Computed values

CsNaHg4 (P6/mmm) by phonons alone in PBEsol, at 300 K → electron mean free path at 300 K 5.1 nm
YbYSn4 (Amm2) by phonons alone in PBEsol, at 300 K → electron mean free path at 300 K 7.3 nm
As2 Na1 Rh2 (No. 139) by phonons alone in PBEsol, at 300 K → electron mean free path at 300 K 5.3 nm
Al2 Ga1 Sc1 (No. 123) by phonons alone in PBEsol, at 300 K → electron mean free path at 300 K 16.7 nm
Al2 Sc1 Y1 (No. 225) by phonons alone in PBEsol, at 300 K → electron mean free path at 300 K 10.1 nm
Ni1 Ti2 W3 (No. 123) by phonons alone in PBEsol, at 300 K → electron mean free path at 300 K 6.5 nm
Na2TaN2 (P-3m1) by phonons alone in PBEsol, at 300 K → electron mean free path at 300 K 21.5 nm
Pd1 Sb3 Zr2 (No. 115) by phonons alone in r2SCAN, at 300 K → electron mean free path at 300 K 5.4 nm